Calculated properties

| crystal | case | theory | remark | result |
|---|---|---|---|---|
| amorphous form of InGaZnO4 | nearest metal to an H on metal at an O vacancy holding one H (charge -1; with two electrons trapped on metals) | r²SCAN ΔSCF | not checked against measurements; a learned potential made the glass; without the cell's charged background, about 0.2 eV higher per unit of positive charge; most sites may ionize in a larger cell; some sites include a lasting rearrangement of the glass; most sites are probably less stable than at charge +1 | core-level In 3d binding-energy shift (relative to its element's mean in the defect-free film, lowest of 13 sites where that is In) -0.44 eV; core-level In 3d binding-energy shift (relative to its element's mean in the defect-free film, highest of 13 sites where that is In) 0.34 eV; core-level In 3d binding-energy shift (relative to its element's mean in the defect-free film, mean over the 5 sites where it's bonded to 4 O and 1 H) -0.12 eV; core-level In 3d binding-energy shift (relative to its element's mean in the defect-free film, mean over the 6 sites where it's bonded to 5 O and 1 H) -0.28 eV |
| In-Ga-Zn oxide (amorphous, 1:3:2 metal atomic ratio) | nearest metal to an H on metal at interstitial H (charge -1) | HSE06 ΔSCF on r²SCAN geometries | not checked against measurements; a learned potential made the glass; without the cell's charged background, about 0.2 eV higher per unit of positive charge; some sites include a lasting rearrangement of the glass; most sites probably have a lower form | core-level In 3d binding-energy shift (relative to its element's mean in the defect-free film, lowest of 4 sites where that is In) -0.60 eV; core-level In 3d binding-energy shift (relative to its element's mean in the defect-free film, highest of 4 sites where that is In) 0.24 eV |
| amorphous In2O3 | In atom (neighbours O at 2.06, 2.11, 2.14 and 2.17 Å; H at 1.88 Å; nearest metal In at 3.17 Å; 1.88 Å from the defect) at an O vacancy holding two H (charge +2; as one H on metal and a hydroxyl; the missing O was bonded to 4 In; nearest metals In at 2.1 Å, In at 2.5 Å, In at 2.8 Å, In at 2.9 Å and In at 3.5 Å) | LAK ΔSCF on r²SCAN geometries | not checked against measurements; a learned potential made the glass; without the cell's charged background, about 0.2 eV higher per unit of positive charge | core-level In 3d binding-energy shift (relative to its element's mean in the defect-free film) 0.30 eV |
| amorphous In-Ga-Zn oxide (In:Ga:Zn = 2:1:1) | In atom (with a share of the trapped electrons; neighbours O at 2.08, 2.11, 2.21 and 2.27 Å; nearest metal In at 3.03 Å; 2.26 Å from the defect) at an O vacancy holding one H (charge -1; as H on metal; the missing O was bonded to 2 In and 1 Ga; nearest metals In at 1.9 Å, Ga at 2.1 Å, In at 2.3 Å, Zn at 2.7 Å and Zn at 3.2 Å) | LAK ΔSCF on r²SCAN geometries | not checked against measurements; a learned potential made the glass; it may ionize in a larger cell; metals trap two of the electrons, and in HSE06 such forms are almost never as stable as charge +1; without the cell's charged background, about 0.2 eV higher per unit of positive charge | core-level In 3d binding-energy shift (relative to its element's mean in the defect-free film) -0.67 eV |
| amorphous In-Ga-Zn oxide (In:Ga:Zn = 1:1:4) | In atom (with a share of the trapped electrons; neighbours O at 2.10, 2.11, 2.13 and 2.25 Å; nearest metal Zn at 2.63 Å; 2.04 Å from the defect) at an O vacancy holding one H (charge -1; as H on metal; the missing O was bonded to 1 In and 3 Zn; nearest metals Zn at 1.6 Å, Zn at 1.8 Å, In at 2.0 Å, Zn at 2.1 Å and Zn at 3.5 Å) | LAK ΔSCF on r²SCAN geometries | not checked against measurements; a learned potential made the glass; it may ionize in a larger cell; metals trap two of the electrons, and in HSE06 such forms are almost never as stable as charge +1; without the cell's charged background, about 0.2 eV higher per unit of positive charge | core-level In 3d binding-energy shift (relative to its element's mean in the defect-free film) -0.67 eV |
| amorphous In-Ga-Zn oxide (In:Ga:Zn = 3:1:1) | In atom (with a share of the trapped electrons; neighbours O at 2.16, 2.22, 2.25, 2.32 and 2.33 Å; nearest metal In at 2.88 Å; 1.8 Å from the defect) at an O vacancy (charge 0; the missing O was bonded to 3 In; nearest metals In at 1.7 Å, In at 1.8 Å, In at 2.2 Å, In at 3.2 Å and Ga at 3.6 Å) | r²SCAN ΔSCF | not checked against measurements; a learned potential made the glass | core-level In 3d binding-energy shift (relative to its element's mean in the defect-free film) -0.35 eV |
| amorphous In-Ga-Zn oxide (In:Ga:Zn = 5:1:6) | In atom (with a share of the trapped electrons; neighbours O at 2.09, 2.12, 2.19 and 2.25 Å; nearest metal Zn at 3.02 Å; 2.27 Å from the defect) at an O vacancy (charge 0; the missing O was bonded to 2 In and 2 Zn; nearest metals Zn at 2.1 Å, In at 2.3 Å, Zn at 2.3 Å, In at 2.5 Å and Zn at 2.9 Å) | LAK ΔSCF on r²SCAN geometries | not checked against measurements; a learned potential made the glass; it may ionize in a larger cell | core-level In 3d binding-energy shift (relative to its element's mean in the defect-free film) -0.74 eV |
| In-Ga-Zn oxide (amorphous, 1:2:1 metal atomic ratio) | In atom (neighbours O at 2.19, 2.19, 2.22, 2.25 and 2.31 Å; H at 1.75 Å; nearest metal Zn at 2.94 Å; 1.75 Å from the defect) at interstitial H (charge -1; as H on metal; nearest metals In at 1.8 Å, Ga at 2.2 Å, Ga at 2.7 Å, Zn at 3.1 Å and In at 3.1 Å) | HSE06 ΔSCF on r²SCAN geometries | not checked against measurements; a learned potential made the glass; usually not the lowest form at this charge; without the cell's charged background, about 0.2 eV higher per unit of positive charge | core-level In 3d binding-energy shift (relative to its element's mean in the defect-free film) -0.24 eV |
| In-Ga-Zn oxide (amorphous, 2:2:1 metal atomic ratio) | In atom (with a share of the trapped electrons; neighbours O at 2.11, 2.14 and 2.15 Å; nearest metal Zn at 2.52 Å; 3.75 Å from the defect) at interstitial H (charge -1; as a hydroxyl; nearest metals Ga at 2.7 Å, Zn at 2.7 Å, In at 2.9 Å, In at 2.9 Å and In at 3.1 Å) | LAK ΔSCF on r²SCAN geometries | not checked against measurements; a learned potential made the glass; metals trap two of the electrons, and in HSE06 such forms are almost never as stable as charge +1; without the cell's charged background, about 0.2 eV higher per unit of positive charge | core-level In 3d binding-energy shift (relative to its element's mean in the defect-free film) -0.43 eV |
| In-Ga-Zn oxide (amorphous, 3:1:2 metal atomic ratio) | In atom (neighbours O at 2.11, 2.13, 2.27, 2.30 and 2.34 Å; H at 1.85 Å; nearest metal Zn at 3.05 Å; 1.85 Å from the defect) at an O vacancy holding one H (charge -1; as H on metal; the missing O was bonded to 4 In; nearest metals In at 1.9 Å, In at 2.0 Å, In at 2.3 Å, In at 2.3 Å and Ga at 3.5 Å) | HSE06 ΔSCF on r²SCAN geometries | not checked against measurements; a learned potential made the glass; metals trap two of the electrons, and in HSE06 such forms are almost never as stable as charge +1; without the cell's charged background, about 0.2 eV higher per unit of positive charge | core-level In 3d binding-energy shift (relative to its element's mean in the defect-free film) 0.11 eV |
| In-Ga-Zn oxide (amorphous, 1:1:2 metal atomic ratio) | In atom (neighbours O at 2.08, 2.10, 2.12 and 2.12 Å; H at 1.82 Å; nearest metal In at 3.08 Å; 1.82 Å from the defect) at interstitial H (charge -1; as H on metal; nearest metals In at 1.8 Å, In at 1.9 Å, Zn at 2.2 Å, Zn at 2.9 Å and Zn at 3.2 Å) | HSE06 ΔSCF on r²SCAN geometries | not checked against measurements; a learned potential made the glass; usually not the lowest form at this charge; includes a lasting rearrangement of the glass; without the cell's charged background, about 0.2 eV higher per unit of positive charge | core-level In 3d binding-energy shift (relative to its element's mean in the defect-free film) -0.45 eV |
| In-Ga-Zn oxide (amorphous, 10:1:1 metal atomic ratio) | metal with a share of the trapped electrons at an O vacancy (charge 0) | LAK ΔSCF on r²SCAN geometries | not checked against measurements; a learned potential made the glass; most sites may ionize in a larger cell; some sites include a lasting rearrangement of the glass | core-level In 3d binding-energy shift (relative to its element's mean in the defect-free film, mean over the 9 sites where it's bonded to 5 O) -0.33 eV |